Simulation summary

Task: estimate the ωB97M-V//ωB97X-D3(BJ) result for the gas-phase reaction SiClBr2I⁻ → SiBr2I⁻ + Cl (remark: not checked against measurements).
Answer: dissociation energy at 0 K 2.62 eV

Task: estimate the HSE06 on r²SCAN+rVV10 geometries result for wurtzite GaN with Ca on 4.17% of the cation sites and Si on 4.17% of the cation sites (stress-free, one quasi-random Ga44Ca2Si2N48 cell, uniform polarization reversal through the layered hexagonal structure) (remark: not checked against measurements).
Answer: switching barrier 474.8 meV per formula unit

Q: What does PBE0-D3(BJ)//ωB97X-D3(BJ) give for the gas-phase DEA reaction RuO2H2 + e⁻ → RuO2H + H⁻ (remark: not checked against measurements)?
A: The thermochemical threshold energy at 0 K is 2.31 eV.

Task: estimate the transition-state theory on r²SCAN+rVV10 result for the reaction Mo(CO)6 → Mo(CO)5* + CO on Cl-terminated α-cristobalite SiO2(101) (4.9 Cl/nm²) (1.63 nm² periodic slab, gas held at 10 Pa) (remark: this method missed its lab check on sticking probabilities).
Answer: Arrhenius activation energy of the reaction from the adsorbed state (250 °C) 1.49 eV, log10 of the prefactor of the reaction from the adsorbed state in s⁻¹ (250 °C) 14.0, log10 of the rate constant of the reaction from the adsorbed state in s⁻¹ (250 °C) -0.4, log10 of the reverse rate constant in s⁻¹ (250 °C) 10.3 and log10 of the reaction probability per collision (250 °C) -13.8